DFT results

## PaNF in R-3m
r2SCAN shifted to the HSE06 gap results
n(E ⊥ c) at 589 nm: 1.24
refractive index for 589 nm light polarised parallel to the c-axis: 1.88

## NaPbAs in P63mc
r2SCAN+rVV10 shifted to the HSE06 gap results
n(E ⊥ c) at 589 nm: 5.18
refractive index for 589 nm light polarised parallel to the c-axis: 4.17

## RuMo2Se4 in P-1
r2SCAN shifted to the HSE06 gap results
refractive index at 589 nm at 42° to the c axis: 3.98
n (λ = 589 nm, E at 38° to b): 4.20
RI at 589 nm (vibration direction 20° from a): 4.50

## Sr2SiS4 in Pnma
r2SCAN+rVV10 shifted to the HSE06 gap results
RI at 589 nm (along a): 2.06
refractive index n along [010] at λ = 589 nm: 2.06
refractive index for 589 nm light polarised parallel to the c-axis: 2.07